Computed values

| formula | symmetry | method | volume [Å^3/atom] |
|---|---|---|---|
| tetragonal Mn3Sb2 | P-4m2 | r2SCAN meta-GGA | 25.6 |
| monoclinic Ni2CuO3 | C2/m | r²SCAN+U | 9.4 |